hexagonal KCuSe (#194), gap: HSE06, wavelength: 808, thickness: 500 by an independent-particle absorption spectrum (r2SCAN, shifted to HSE06's gap) → calculated height of the onset of absorption above the band gap 0.00 eV, refractive index at 808 nm 2.63, birefringence at 808 nm 0.812
orthorhombic NbNS (#59) by r2SCAN+rVV10 → calculated band gap 0.62 eV
tetragonal MgCo$_{2}$Ni$_{2}$B$_{4}$ (#105) by r²SCAN → energy of formation -0.21 eV per atom
cubic Co$_{7}$Si (#229) by r²SCAN → density 8.35 g/cm³, energy above competing phases 10 meV/atom, cohesive energy 4.83 eV/atom, states at Fermi level 0.77 per eV per atom
MnTiI5 (P2/c) by r2SCAN+U+rVV10 → net moment 0.00 μB per atom
UAu2Al2 (P-3m1) by r²SCAN → volume 22.0 Å³ per atom
β-SrBr2 (Fm-3m) by HSE → calculated band gap 5.39 eV
Cs2CuFeCl6 (Imm2) by r²SCAN → energy of formation -1.53 eV per atom